DFT-r2SCAN predicts that low-density amorphous InGaZnO4 (4.75 g/cm³) with one O atom replaced by F (remark: a learned potential made the glass; not checked against measurements; some of its traps are shallow in r2SCAN, and may ionise in a larger cell) has a standard deviation of the (+1/-1) charge transition level over sites of 0.25 eV.
HISS predicts that H interstitial in an amorphous In-Ga mixed oxide (In:Ga = 3:1 by moles of metal) (remark: a learned potential made the glass; not checked against measurements; some of its traps are shallow in r2SCAN, and may ionise in a larger cell) has a standard deviation of the (+1/-1) charge transition level over sites of 0.24 eV, a σ[ε(+1/-1)] over sites, any downhill hops included for each charge state of 0.21 eV and a σ[ε(+1/-1)] over sites (q = -1: hydride only) of 0.25 eV.